crystal; symmetry; functional; μ_orb of the most magnetic atom (r2SCAN) [μB]
Fe3Bi; P63/mmc; r²SCAN with spin-orbit coupling in second variation; 0.074
MnPo₂; P3̄m1, No. 164; r²SCAN with spin-orbit coupling in second variation; 0.134
C14 WFe₂; -; r²SCAN with spin-orbit coupling in second variation; 0.048
Fe3Sb; P63/mmc; r²SCAN with spin-orbit coupling in second variation; 0.063
FeZn; P4/mmm; r²SCAN with spin-orbit coupling in second variation; 0.053
iron germanide; P4/mmm, No. 123; r²SCAN with spin-orbit coupling in second variation; 0.062
Fe₁₈C₅; P312, No. 149; r²SCAN with spin-orbit coupling in second variation; 0.063
LiNbO3-type manganese titanate; -; r²SCAN with spin-orbit coupling in second variation; -0.002
φ-Mn₃Al₁₀; -; r²SCAN with spin-orbit coupling in second variation; 0.012
MnCo₂Al₄; R3̄m, No. 166; r²SCAN with spin-orbit coupling in second variation; 0.012
Ba₈Mn₃Os₄WO₂₄; R3̄m, No. 166; r²SCAN with spin-orbit coupling in second variation; 0.022
CrSnS2; R-3m; r²SCAN with spin-orbit coupling in second variation; -0.019